Computed values

MoCu6Zn (P4/mmm, No. 123) was studied in r2SCAN, where its volumetric mass density equals 9.120 g/cm³, its nearest-neighbor distance averaged over all atoms equals 2.557 Å, its lattice parameter a equals 3.754 Å, its c equals 7.012 Å and its average of the 12 shortest interatomic distances from the Cu site equals 2.597 Å.

Within r2SCAN, Cd2BeZnS3Se (Pm, No. 6) is found to have a volumetric mass density of 4.557 g/cm³, a nearest-neighbor distance averaged over all atoms of 2.306 Å, a lattice parameter a of 6.896 Å, a unit-cell parameter b of 3.874 Å, a c of 6.943 Å and an interaxial angle β in the conventional cell of 111.3 degrees.

Within r2SCAN, zinc-blende boron phosphide (F-43m, No. 216) (+1% uniaxial strain along [110]) is found to have a volumetric mass density of 2.958 g/cm³, a nearest-neighbor distance averaged over all atoms of 1.963 Å, a smallest first-neighbour distance of phosphorus of 1.963 Å, a longest center-to-vertex distance in the P coordination polyhedron of 1.972 Å and a mean lateral strain ε_lat of -0.105 %. As measured, unstrained BP (cubic, F-43m) has a density of 2.97 g/cm³ (theoretical density).

Within r2SCAN, NiAg3In2 (P2/m) is found to have a volumetric mass density of 9.655 g/cm³, a nearest-neighbor distance averaged over all atoms of 2.747 Å, a lattice parameter a of 4.438 Å, a unit-cell parameter b of 3.733 Å, a c of 6.711 Å and an interaxial angle β in the conventional cell of 108.8 degrees.

Within r2SCAN, V3W5 (Im-3m, No. 229) is found to have a volumetric mass density of 14.96 g/cm³, a nearest-neighbor distance averaged over all atoms of 2.684 Å, a lattice parameter a of 6.198 Å and an average of the 8 shortest interatomic distances from the V site of 2.684 Å.

Within r2SCAN, CaLa2Li3 (P4/mmm, No. 123) is found to have a volumetric mass density of 3.079 g/cm³, a nearest-neighbor distance averaged over all atoms of 3.399 Å, a lattice parameter a of 3.852 Å, a c of 12.31 Å and an average of the 8 shortest interatomic distances from the Li site of 3.410 Å.

B7P2Bi3Sb2 (R3m, No. 160) was studied in r2SCAN, where its volumetric mass density equals 6.929 g/cm³, its nearest-neighbor distance averaged over all atoms equals 2.159 Å, its lattice parameter a equals 3.652 Å, its c equals 62.76 Å and its average of the 4 shortest interatomic distances from the Bi site equals 2.308 Å.

Y3MoRu4 (P4/mmm, No. 123) was studied in r2SCAN, where its volumetric mass density equals 8.736 g/cm³, its nearest-neighbor distance averaged over all atoms equals 2.811 Å, its lattice parameter a equals 3.283 Å, its c equals 13.53 Å and its average of the 8 shortest interatomic distances from the Mo site equals 2.713 Å.

Within r2SCAN, Ni4AuAl3 (P4/mmm) is found to have a volumetric mass density of 8.675 g/cm³, a nearest-neighbor distance averaged over all atoms of 2.474 Å, a lattice parameter a of 2.883 Å, a c of 11.81 Å and an average of the 8 shortest interatomic distances from the Au site of 2.683 Å.

Within HSE06, BaSrPb2O6 (Imm2, No. 44) is found to have a volumetric mass density of 8.086 g/cm³, a nearest-neighbor distance averaged over all atoms of 2.239 Å, a lattice parameter a of 5.977 Å, a unit-cell parameter b of 8.408 Å, a c of 6.010 Å and an average of the 6 shortest interatomic distances from the Pb site of 2.160 Å.

Within r2SCAN, CrAg3S4 (P-43m, No. 215) is found to have a volumetric mass density of 3.843 g/cm³, a nearest-neighbor distance averaged over all atoms of 2.323 Å, a lattice parameter a of 6.016 Å and an average of the 4 shortest interatomic distances from the S site of 2.431 Å.

ScLa (P-3m1, No. 164) was studied in r2SCAN, where its volumetric mass density equals 4.963 g/cm³, its nearest-neighbor distance averaged over all atoms equals 3.334 Å, its lattice parameter a equals 3.517 Å, its c equals 11.49 Å and its average of the 12 shortest interatomic distances from the Sc site equals 3.425 Å.